Calculated properties

Calculations on Mg₂Co₃CuO₆ [Pm] with DFT (PBEsol) (remark: not the ground state; doubtful: the cell and its end members may not have kept one structure) yield a formation energy referenced to the Pmmn phases of MgCu₂O₃ and MgCo₂O₃ of 7.172 meV/atom.